DFT results

DFT (PBEsol) predicts that FeCo2Ni (I-4m2) has a M_orb for the most magnetic atomic species of 0.049 μ_B.

DFT-LDA gives MnFe5Cd4 (No. 123) a M_orb for the most magnetic atomic species of 0.061 μ_B, a Poisson's ratio (Hill) of 0.329, a polycrystalline P-wave velocity of 5.037 km/s, an aggregate shear-wave velocity V_S of 2.542 km/s and a Debye characteristic temperature from elastic data of 356.6 K.

DFT-LDA gives FePd2Rh (No. 119) a M_orb for the most magnetic atomic species of 0.073 μ_B.

DFT-LDA gives Heusler MnCo2Ge ((001) biaxial strain, ε = +1.5%) a M_orb for the most magnetic atomic species of 0.018 μ_B, an elastic strain energy of 4.287 meV/atom and an average in-plane normal stress (+ tensile, − compressive) of 4.110 GPa.

DFT (PBEsol) predicts that Ni2Mn (No. 164) (remark: not the ground state) has a M_orb for the most magnetic atomic species of 0.009 μ_B.

DFT (r2SCAN) gives Hf2MnCo3 (No. 166) ((0001) biaxial strain, ε = -1%) (remark: doubtful) a M_orb for the most magnetic atomic species of 0.004 μ_B, an elastic strain energy of 3.059 meV/atom and an average in-plane normal stress (+ tensile, − compressive) of -3.543 GPa.

r²SCAN+rVV10 gives Co2Ag3Al3 (P4/mmm) (at 5 GPa) (remark: doubtful) a M_orb for the most magnetic atomic species of 0.035 μ_B.

DFT (r2SCAN) gives Sc2FeCo3 (No. 166) ((0001) biaxial strain, ε = -1.6%) (remark: doubtful) a M_orb for the most magnetic atomic species of 0.039 μ_B, an elastic strain energy of 6.036 meV/atom and an average in-plane normal stress (+ tensile, − compressive) of -4.228 GPa.

DFT (PBEsol) gives CoPd2 (No. 71) ((001) biaxial strain, ε = +0.75%) a M_orb for the most magnetic atomic species of 0.101 μ_B, an elastic strain energy of 1.531 meV/atom and an average in-plane normal stress (+ tensile, − compressive) of 2.453 GPa.

DFT-LDA gives Mn2NiGe (No. 123) a M_orb for the most magnetic atomic species of 0.024 μ_B.

DFT-LDA predicts that VAg3 (No. 139) (remark: not the ground state) has a M_orb for the most magnetic atomic species of -0.032 μ_B.

DFT-LDA gives Hg2CuTi-type Mn2CoGe ((001) biaxial strain, ε = -1.5%) a M_orb for the most magnetic atomic species of 0.013 μ_B, an elastic strain energy of 2.671 meV/atom and an average in-plane normal stress (+ tensile, − compressive) of -2.744 GPa.